Calculated properties

## adsorbate-free Si(001)-(2x1), band of the rock of PH2 bonded to Si (one mode per cell) at the reacting site after the step PH3(g) → PH2* + H* (at the two atoms of one dimer (bare Si and bare Ge)), simulation cell of 2.4 nm²
PBEsol results
remark: the product may have lower forms
harmonic wavenumber: 662 cm-1

## B4 ZnO, Mg-on-Zn substitution, 1 × 10²⁰ neutral defects per cubic centimeter
PBEsol (partly with r2SCAN force constants) + T-matrix and Boltzmann transport results
remark: the same calculation in r2SCAN missed its lab check; the longest shear waves are probably too slow
mean phonon-defect scattering rate (0.5 THz): 0.0061 ns⁻¹
mean phonon-defect scattering rate (1 THz): 0.088 ns⁻¹

## a-SiO2 with a surface OH coverage of 4.1 per nm², (cyclopentadienyl)tris(dimethylamido)hafnium adsorbed on a full inhibitor layer of trimethoxy(phenyl)silane (bound by SiPh(OMe)3 + H* → SiC8H11O2* + CH4O; 2.1 per nm²), less one molecule per cell,, 1.45 nm² periodic slab, gas held at 10 Pa
transition-state theory on ωB97M-V//r2SCAN+rVV10 results
remark: not checked against measurements; one patch of a glass that a learned potential made; the reference layer relaxed to a lower form; the slab has a lower form; with estimated vibrations
log10 of the equilibrium fractional coverage by the intact molecule, ignoring reactions (250 °C): -4.6

## amorphous InGaZnO4 containing an F_i defect, site occupied as fluoride at defect charge -1, F sitting 1.96 and 2.38 Å from two Zn cations and 2.11 Å from one In, electron chemical potential at the CBM, ½F2 reference state
r²SCAN results
remark: a learned potential made the glass; not checked against measurements; one site in one model
formation energy (charge -1): -3.01 eV

## gas-phase reaction TaF4(OEt) → TaHF4 + MeCHO
transition-state theory on r2SCAN-D4//PBE0-D3(BJ) results
remark: not checked against measurements; the saddle lies below the separated products
log10 of the high-pressure rate constant in s⁻¹ (200 °C): -7.9
log10 of the high-pressure rate constant in s⁻¹ (300 °C): -4.2
log10 of the high-pressure rate constant in s⁻¹ (400 °C): -1.6

## PtAl in P2_13, cubic, Pt interstitial
PBEsol + transition-state theory with r2SCAN vibrations results
remark: the same calculation in r2SCAN missed its lab check on diffusion in compounds
log10 of the defect's own diffusion coefficient in cm²/s at 300 °C: -10.2

## a-In-Zn-O (cation ratio In:Zn = 1:2), Zn atom (neighbours O at 1.97, 1.98, 2.03 and 2.11 Å; nearest metal Zn at 2.90 Å; 3.22 Å from the defect) at interstitial H (charge 0; as H on metal; nearest metals Zn at 1.8 Å, Zn at 1.8 Å, In at 3.0 Å, In at 3.1 Å and Zn at 3.2 Å)
r²SCAN results
remark: a learned potential made the glass; the structure isn't a minimum in HSE06; the isotropic part lacks core polarization; this form is never the stable one in HSE06
isotropic ⁶⁷Zn hyperfine coupling: -6.8 MHz
principal ⁶⁷Zn hyperfine value (smallest in size): -5.9 MHz
principal ⁶⁷Zn hyperfine value (middle in size): -6.7 MHz
principal ⁶⁷Zn hyperfine value (largest in size): -7.7 MHz

## perovskite CaTiO3 with 5 Hf for Ti in 8 formula units, one quasi-random cell, stress-free
LDA results
remark: not checked against measurements
energy relative to 0.375 perovskite CaTiO3 + 0.625 perovskite CaHfO3: 66.1 meV per formula unit

## rutile TiO2 supercell (8 formula units) with 2 Ga and 2 Ta substituting for Ti atoms, most stable configuration found, fully relaxed cell, orthorhombic Imm2, parent rutile axes with a ≤ b, monodomain, constant strain, T = 0 K
LDA results
remark: the same calculation in r2SCAN+rVV10 missed its lab check; functionals disagree on whether it's polar; the cell is polar, so this may be a frozen ferroelectric's response; undoped rutile TiO2 comes out much too soft
permittivity between fields of ±1 MV/cm (along b): 106
polarization induced by 1 MV/cm (along b): 9.30 μC/cm²
energy density stored at 1 MV/cm (along b): 4.25 J/cm³

## N substituting for one Ti atom at a depth of 4.5 Å in Ti(0001), nitrogen relaxes away from the ideal site
BEEF-vdW on rescaled rev-vdW-DF2 geometries results
remark: the same calculation in rev-vdW-DF2 missed its lab check on pure metals; magnetic, but relaxed without spin
substitution energy (N taken from gaseous NH3 minus 3/2 H2, Ti returned to solid Ti): -0.23 eV

## non-crystalline Na2Si2O5, reaction Si-O + H2O → Si-OH + H-O of one molecule with one Si-O bond, attack at Si with 4 O nearest neighbors, breaking a typical 1.63 Å bond to O, which has 2 Si and 1 Na neighbors and bond angles of 117° and 122° with that bond
r2SCAN on r2SCAN+rVV10 geometries results
remark: the same calculation in r2SCAN+rVV10 missed its lab check on reaction energies; a learned potential made the glass; other bonds change too; the search is unsure in glasses with a metal
reaction energy (from the free gas and the empty glass, negative if favourable): 0.11 eV

## Ge(001)-(2×1):Cl, reaction GeH2(g) + Cl* → GeH2Cl* (insertion in a surface bond) at a surface Ge atom, surface supercell of 2.56 nm²
HSE06-D3(BJ)//r2SCAN+rVV10 results
remark: not checked against measurements
adsorption energy before reaction (negative if bound): -1.45 eV
reaction energy (from the separated reactants to the product): -2.39 eV